First-principles data

Crystal & Symmetry & System & Functional & Result & lab value \\
\hline
Ba3Bi4O12 & Im-3m & - & r2SCAN & total magnetic moment per atom 0.0 Bohr magnetons per atom & - \\
tetragonal Sn$_{4}$AlGaRb$_{2}$ & I$\bar{4}$2d, No. 122 & - & r2SCAN & enthalpy of formation -0.2 eV/atom & - \\
D022 tantalum trialuminide & I4/mmm, No. 139 & (110) slab & r2SCAN & WF 4.0 eV & TaAl3 (phase not stated): work function 3 eV (1500 K, approximate) \\
Tl3Sc3Te2Se4 & C2/m & temperature: 300 & Boltzmann equation in r2SCAN & r2SCAN BTE mode-averaged phonon linewidth normalized by frequency at room temperature 10.70 % & - \\
rhombohedral PtRh$_{3}$Y$_{3}$LaSbTe$_{3}$ & R3m, No. 160 & - & r2SCAN+rVV10 & lattice thermal conductivity along the most conductive direction at room temperature (BTE, r2SCAN) 3.63 W m⁻¹ K⁻¹ & - \\
rhombohedral MoVLiO$_{6}$ & R3, No. 146 & - & r2SCAN+rVV10 & density 4.28 g/cc; energy relative to competing phases 34 meV/atom; cohesion energy 5.62 eV/atom & - \\
half-Heusler RhScTe & - & - & HSE06 & volume 20 Å³/atom & - \\
trigonal CaAs$_{2}$O$_{6}$ & P$\bar{3}$1m, No. 162 & wavelength: 200, thickness: 2000, diameter: 80, bias: 5, gap: HSE06, bands: semilocal & a photodiode's simulation (drift-diffusion, with HSE06's gap and AMSET on r2SCAN's bands) & photodiode f$_{3dB}$ 4.97 GHz; QE at 200 nm 100 %; bandwidth × quantum efficiency 4.97 GHz; saturation photocurrent per unit area 515.9 A/cm² & - \\